Computed values

monoclinic Sc4Y3N7 (#12), C2/m order with 48% unlike pairs by revPBE (remark: doubtful: it includes the strain energy of another functional's geometry) => formation enthalpy -1.63 eV per atom
cubic TaInSr2O6 (#225) by SevenNet-0+D3(BJ) (machine-learned potential) => formation enthalpy -2.77 eV per atom
monoclinic In6P5As (#8) by optB88-vdW => formation enthalpy -0.22 eV per atom
In2ClBr (Amm2) by DFT-PBE (remark: doubtful: it includes the strain energy of another functional's geometry) => formation enthalpy -0.79 eV per atom
monoclinic Sn8Cu5Au3 (#6) by r2SCAN+SOC (remark: doubtful: it includes the strain energy of another functional's geometry) => formation enthalpy -0.05 eV per atom
rhombohedral CuGe3SSe3 (#160) by DFT-PBE => formation enthalpy -0.16 eV per atom
LiCuCo2O4 (C2/m) by DFT-PBEsol => formation enthalpy -1.16 eV per atom
orthorhombic RhCo5 (#25) by MACE-MPA-0 (machine-learned potential) => formation enthalpy 0.03 eV per atom
BeMg3O4 (I-42m) by DFT-PBEsol => formation enthalpy -2.65 eV per atom
SiNbO4 (R-3m) by MACE-MPA-0 (machine-learned potential) => formation enthalpy -2.08 eV per atom
Si3C2Sn (I-4m2) by DFT-PBEsol (remark: doubtful: it includes the strain energy of another functional's geometry) => formation enthalpy 0.15 eV per atom
orthorhombic Al2Ga2InAs5 (#44) by SevenNet-l3i5 (machine-learned potential) => formation enthalpy -0.38 eV per atom